Calculations on CrSeI (space group P4$_2$/mmc) with r2SCAN yield a maximum local moment m$_{max}$ of 2.99 Bohr magnetons, a μ_0M_s of 0.44 T and an energy by which FM order is favored over the best competing order of 9 meV per magnetic atom. Calculations on BiLaTe$_2$ (space group R$\bar{3}$m) with r2SCAN+rVV10 yield a maximum local moment m$_{max}$ of 0.97 Bohr magnetons, a μ_0M_s of 0.16 T, a Fermi-level spin polarization magnitude of 100 % and an energy by which FM order is favored over the best competing order of 6.5 meV per magnetic atom. Calculations on RhCo$_2$GdB$_2$ (space group Cmmm) with r2SCAN yield a maximum local moment m$_{max}$ of 7.04 Bohr magnetons, a μ_0M_s of 0.00 T, a Fermi-level spin polarization magnitude of 0.0 % and an energy by which FM order is favored over the best competing order of -24.5 meV per magnetic atom. Calculations on AgSr$_6$Li$_{16}$Si$_6$ (space group Fm$\bar{3}$m) with r2SCAN yield a maximum local moment m$_{max}$ of 0.05 Bohr magnetons, a μ_0M_s of 0.02 T and a Fermi-level spin polarization magnitude of 57 %.